Calculated properties

La₄Ni₂ZnSn (space group I4/mcm) | r²SCAN | crystallographic density D_x: 6.65 g/cm3 | cohesive energy E_c: 4.16 eV/atom | Fermi-level density of states: 0.976 per eV per atom
NbSe₂Cl₂ (space group P1̄) | HSE06+D3 | computed direct band gap: 1.86 eV | crystallographic density D_x: 4.76 g/cm3 | energy relative to the most stable decomposition products: -17 meV atom⁻¹
CsPt (space group R3̄m) | optB86b-vdW | average volume per atom: 34.9 A^3/atom
GaSb, doped with 10^20.62 cm⁻³ Zn, grown at 700 °C with anion share 0.75 | HSE (33% exact exchange) defect energies in mass action | log₁₀(p/cm⁻³): 20.58
PbSiTeO₆ (space group P312) | r2SCAN+rVV10 | average volume per atom: 12.9 A^3/atom
calculated SiH₂FCl structure | Quantum ESPRESSO (B86bPBE-XDM) | lattice energy E_latt: 34.0 kJ/mol | molar vol.: 49.3 cm³/mol | mass per unit volume: 1.72 g/cm3
BaPb₃ (space group Pm3̄m) | r2SCAN+rVV10 | average volume per atom: 32.5 A^3/atom
rock-salt YAs (space group Fm-3m), (100) surface | GGA-PBE | work function φ: 4.02 eV
TiRhAs (space group Pnma), (110) surface | r2SCAN+rVV10 | work function φ: 4.28 eV
LiCo₃O₆ (space group C2/m) | r2SCAN+U | crystallographic density D_x: 4.71 g/cm3 | energy relative to the most stable decomposition products: 83 meV atom⁻¹
hafnium disulfide (space group P6₃mc) | vdW-DF-cx | average volume per atom: 22.1 A^3/atom
MgPo (space group F-43m) | r2SCAN+rVV10 | average volume per atom: 36.4 A^3/atom